Computed values

With PBEsol on r²SCAN geometries, we obtain for one impact of a neutral 75 eV Ar atom on Mo(110) without adsorbates (incident along the normal, aimed at a point 0.1 Å from the middle of the widest gap between the top atoms, on a line that passes 1.56 Å from Mo at the top and 1.72 Å from Mo at the top, slab at 0 K) (remark: not checked against measurements; an atom ended towards the impact's periodic image; a longer run might end differently; not converged with the k-mesh; one trajectory, not a mean) a permanent energy change of the relaxed substrate and any sputtered or scattered species at rest, referenced to the unbombarded substrate and free projectile of 3.04 eV. With r²SCAN+rVV10, we obtain for a free-standing (101) film of 8 cation layers cut from polar orthorhombic (Pca21) ZrO2 (polar axis c, with 4 H2O taken up on each face and 1 × (H⁺ taken off on the positive face and H⁺ added on the negative face) per 37 Å² cell) (remark: not checked against measurements; the bare film is only metastable) a ΔE_ads per cell for H2O on the clean film (negative for exothermic adsorption) of -12.330 eV. With rev-vdW-DF2, we obtain for Al-terminated Ni2Al3(10-11) with an adsorbed I atom a ΔZPE of adsorption of 0.01 eV, an adsorbate net charge from Bader charge analysis of -0.73 e, an adsorption-induced work function shift Δφ for a surface area of 1.21 nm² per adsorbate of 0.21 eV and a harmonic ν_max of the adsorbate of 103 cm⁻¹. With r²SCAN, we obtain for an O atom (neighbours Zn at 1.93 Å (which has 4 O), Ga at 1.94 Å (4 O), Ga at 1.96 Å (5 O); 3.5 Å from the defect) at interstitial H (charge -1; as H on metal; nearest metals Ga at 1.5 Å, Zn at 2.1 Å, Ga at 2.7 Å, Zn at 2.9 Å and Ga at 3.1 Å) in amorphous Ga-Zn oxide (Ga:Zn = 1:1) (remark: such values missed their lab check; a learned potential made the glass; usually not the lowest form at this charge) a ¹⁷O NMR quadrupolar coupling parameter C_Q of -3.98 MHz and a η (EFG) of 0.69. Calculations on Cl diffusing interstitially in hexagonal Ti5Si3 (P63/mcm) (in the fastest direction, along [001]) with r²SCAN+rVV10 + harmonic transition-state theory on rescaled r²SCAN geometries and vibrations (remark: not checked against measurements; one saddle of the network is mostly a move of host atoms, with an assumed prefactor) yield a log₁₀[D(100 °C)/(m² s⁻¹)] of -47.5, a log₁₀[D(400 °C)/(m² s⁻¹)] of -29.2, a log₁₀[D(800 °C)/(m² s⁻¹)] of -20.7, an Arrhenius activation energy Ea of diffusion at 400 °C of 3.04 eV and a common logarithm of the diffusion frequency factor D₀ in m²/s at 400 °C of -6.5. With rev-vdW-DF2, we obtain for an ordered monolayer of the amine C6H7N (R-NH2 → RNH2*, R = phenyl) on bare (110)-oriented RuO2 surface (5.1 molecules per nm², 2 per cell) (remark: not checked against measurements; r2SCAN+rVV10's magnetism here may be an artefact) a φ (uncoated substrate) of 5.68 eV. With PBE0-D3(BJ)/SMD//B3LYP-D4, we obtain for F⁻-induced scission of the Si-Br bond of the halogen-etched Si model cluster Si(SiH3)3-Br in water (3 further explicit waters, etchant at 1 mol/L, associative path) (remark: this method missed its lab check; the change with temperature is unreliable; rough, as its top isn't a saddle) a base-10 logarithm of the per-bond Eyring rate in s⁻¹ at 80 °C and an etchant concentration of 1 mol L⁻¹ of 5.5. Calculations on gaseous ScCl2(NHtBu) (name: (tert-butylamido)dichloroscandium) with binary-encounter-Bethe (BEB) theory on G0W0 levels//ωB97X-D3(BJ) (remark: not checked against measurements) yield a σ_max (total electron-impact ionization) of 24.5 Å² and an incident electron energy at maximum ionization cross section of 72 eV. With HSE06 (partly with r²SCAN force constants) + T-matrix and Boltzmann transport, we obtain for N_i in InP (neutral, 1 unpaired electron, 1e20 defects/cm³) (remark: the same calculation in r2SCAN missed its lab check; leaves out scattering by the defect's spin or reorientation; from a small supercell, whose images affect the defect strongly; rough, as an atom is too loosely held to be harmonic) a mean phonon-defect scattering rate τ⁻¹ at a frequency of 0.5 THz of 0.069 ns⁻¹, a mean phonon-defect scattering rate τ⁻¹ at a frequency of 1 THz of 1.9 ns⁻¹, a mean phonon-defect scattering rate τ⁻¹ at a frequency of 1.5 THz of 52 ns⁻¹, a mean phonon-defect scattering rate τ⁻¹ at a frequency of 2 THz of 51 ns⁻¹ and a mean phonon-defect scattering rate τ⁻¹ at a frequency of 3 THz of 49 ns⁻¹. Calculations on As_i in 4H-SiC (4H polytype, charge +5, no free-carrier scattering, 1e20 defects/cm³) with PBEsol (partly with r²SCAN force constants) + T-matrix and Boltzmann transport (remark: the same calculation in r2SCAN missed its lab check on dopants that give free carriers; the defect's scattering is probably a little low; from a small supercell, whose images affect the defect strongly) yield an average phonon-defect scattering rate at 2 THz due to force-constant changes only of 0.15 ns⁻¹, an average phonon-defect scattering rate at 3 THz due to force-constant changes only of 0.99 ns⁻¹, an average phonon-defect scattering rate at 4 THz due to force-constant changes only of 4.2 ns⁻¹, an average phonon-defect scattering rate at 6 THz due to force-constant changes only of 37 ns⁻¹, an average phonon-defect scattering rate at 8 THz due to force-constant changes only of 200 ns⁻¹ and an average phonon-defect scattering rate at 12 THz due to force-constant changes only of 270 ns⁻¹. With HSE, we obtain for substitutional N on the O site near the interface of SiO2 on the polar faces of Al0.25Ga0.75N (1.3 Å into the amorphous SiO2 from interface 1, the metal face, (0001), of Al0.25Ga0.75N against SiO2, at a site bonded to 1 Ga + 2 Si) (remark: one site in one model; this method missed its lab check) a trap energy ET − EV for the +1/0 transition, with respect to the Al0.25Ga0.75N valence band of 0.23 eV, a depth of the (+1/0) level below the Al0.25Ga0.75N conduction band minimum of 3.49 eV, a +1/0 trap level above the valence band edge of amorphous SiO2 of 1.23 eV, a trap level (+1/0) below EC of a-SiO2 of 6.24 eV, a trap energy ET − EV for the 0/-1 transition, with respect to the Al0.25Ga0.75N valence band of 1.64 eV and a depth of the (0/-1) level below the Al0.25Ga0.75N conduction band minimum of 2.08 eV. With RPBE on rescaled rev-vdW-DF2 geometries, we obtain for an interstitial B impurity in the subsurface of Ir(211) (stepped) (1.4 B atoms/nm², most stable site 2.15 to 4.3 Å deep) (remark: the same calculation in rev-vdW-DF2 missed its lab check on pure metals) a solution energy of boron with respect to gaseous BH3 less 3/2 H2 (exothermic negative) of -0.14 eV and a ΔE relative to on-surface B of 1.74 eV. With r²SCAN, we obtain for Au_Sn in rutile SnO2 (in its lowest form at each charge) (remark: the spin is unsure; not checked against measurements) a relaxation volume for q = -1, EF at the VBM of 5.7 Å^3 and a defect relaxation volume in charge state -1 at EF = E_CBM of -2.9 Å^3. Calculations on the reaction NiCp2(g) + 10 O2(g) → Ni(s) + 10 CO2(g) + 5 H2(g) with RPBE//rev-vdW-DF2 (remark: this method missed its lab check, putting depositions too far uphill) yield an electronic energy of reaction of -40.98 eV, a reaction free energy at 200 °C with each gas at 1 bar of -43.41 eV, a reaction free energy at 300 °C with each gas at 1 bar of -43.80 eV and a reaction free energy at 400 °C with each gas at 1 bar of -44.22 eV. With r²SCAN, we obtain for a Si dangling bond (backed by three O) near the interface of SiO2 on Si0.75Ge0.25(110) strained to Si (4.3 Å into the amorphous SiO2 from interface 2, total charge 0, reaction: Si-Cl + H2O → Si-OH + HCl) (remark: one path at one site in one model; an end point may not be fully relaxed; only H's modes are counted, with one too many at the saddle; not checked against measurements) a zero-point energy correction to the forward activation energy, with hydrogen of -0.030 eV, a ZPE correction to the forward barrier (D) of -0.021 eV, a change in reverse barrier height due to zero-point energy, H case of 0.069 eV, a zero-point energy correction to the reverse barrier for deuterium of 0.049 eV, a zero-point vibrational energy (ZPVE) correction to the energy of reaction, with H of -0.099 eV and a reaction ZPE change, products minus reactants, with D of -0.070 eV. With HSE06 ΔSCF on r²SCAN geometries, we obtain for the Cd_Ga-Al_Ga associate in GaN (charge -1, atom: Cd with 4 N at 2.18 to 2.19 Å, part of the defect) (remark: such values missed their lab check, which had only other elements) a Cd 3d XPS chemical shift vs. Cd on the Ga site (q = -1) of 0.03 eV.